First-principles data

F7In2Tl (space group Immm, no. 71), (101)-oriented surface / r²SCAN+rVV10 / surface energy 0.48 J/m2
O7STe2 (space group Pmn21, no. 31), (010)-oriented surface / r²SCAN+D4 / surface energy 0.37 J/m2
AsGa3Mo3Si2 (space group C2, no. 5), (13-1)-oriented surface / r²SCAN+rVV10 / surface energy 2.03 J/m2
N3NaZr2 (space group P63/mmc, no. 194), (0001)-oriented surface / DFT (r2SCAN) / surface energy 1.02 J/m2
Al2HgS4Se2Sn (space group P-4, no. 81), (001)-oriented surface / r²SCAN+rVV10 / surface energy 0.13 J/m2
Ag6(TeO6)(O2) (space group R-3), (3-1-21) surface / DFT (r2SCAN) / surface energy 0.62 J/m2
Al3Co5 (space group Cmmm, no. 65), (010)-oriented surface / DFT (r2SCAN) / surface energy 2.30 J/m2
Na2SnGeP2 (space group Pmn21), (001) surface / r²SCAN+rVV10 (remark: may be polar) / surface energy 0.85 J/m2
Cu2LiO4Sb (space group C2/c, no. 15), (11-1)-oriented surface / DFT (r2SCAN) / surface energy 0.61 J/m2
PtRu2Sn6 (space group P-3m1, no. 164), (01-12)-oriented surface / DFT (r2SCAN) / surface energy 0.87 J/m2
Ni4ScSi (space group P63/mmc, no. 194), (20-23)-oriented surface, no spin / DFT (r2SCAN) / surface energy 2.03 J/m2
K2Na13 (space group P42/mnm, no. 136), (100)-oriented surface / DFT (r2SCAN) / surface energy 0.20 J/m2
As4Au2TbY3 (space group P63/mmc, no. 194), (11-20)-oriented surface / DFT (r2SCAN) / surface energy 1.17 J/m2
Ca9As2Se6 (space group Cmcm), (001) surface / DFT (r2SCAN) / surface energy 0.58 J/m2
Ca2Pd2Ge (space group Cmce), (021) surface / r²SCAN+rVV10 / surface energy 1.09 J/m2
AlBe2Co3 (space group P-3m1, no. 164), (11-22)-oriented surface, no spin / DFT (r2SCAN) / surface energy 3.06 J/m2
FeMnSi (space group P-62m, no. 189), (11-21)-oriented surface / DFT (r2SCAN) / surface energy 1.95 J/m2
GeNdO6ScSr (space group Pc, no. 7), (100)-oriented surface / DFT (r2SCAN) / surface energy 1.41 J/m2
CaGa4 (space group C2/m, no. 12), (100)-oriented surface / DFT (r2SCAN) / surface energy 0.60 J/m2
Tl2Sr3O4 (space group P-3m1), (0001) surface / r²SCAN+rVV10 / surface energy 0.19 J/m2
B2InKN2 (space group P63/mmc, no. 194), (0001)-oriented surface / DFT (r2SCAN) / surface energy 0.03 J/m2
La2O (space group P4/mmm, no. 123), (110)-oriented surface / DFT (r2SCAN) / surface energy 0.69 J/m2
orthorhombic beryllium silicon nitride, (110)-oriented surface / DFT (r2SCAN) (remark: may be polar) / surface energy 2.71 J/m2
sodium lanthanum titanate (space group R3, no. 146), (11-20)-oriented surface / DFT (r2SCAN) / surface energy 1.19 J/m2
monoclinic indium vanadate (space group C2/m, no. 12), (110)-oriented surface / r²SCAN+rVV10 / surface energy 0.59 J/m2
Ba2In2Pd3PtTl2 (space group Pm, no. 6), (100)-oriented surface / DFT (r2SCAN) / surface energy 0.68 J/m2
KBiWMoO8 (space group I-4), (100) surface / r²SCAN+rVV10 / surface energy 0.64 J/m2
BClS (space group P3m1, no. 156), (10-13)-oriented surface / r²SCAN+rVV10 (remark: may be polar) / surface energy 0.57 J/m2
Au2O4Pd (space group Fddd, no. 70), (001)-oriented surface / DFT (r2SCAN) / surface energy 0.70 J/m2
BeSi2C2 (space group P3m1), (01-11) surface / DFT (r2SCAN) / surface energy 1.87 J/m2
titanyl nitrate (space group Cmc21, no. 36), (100)-oriented surface / r²SCAN+U+rVV10 / surface energy 0.16 J/m2
Ag7Al7BeMgTe16 (space group P2, no. 3), (11-1)-oriented surface / DFT (r2SCAN) / surface energy 0.35 J/m2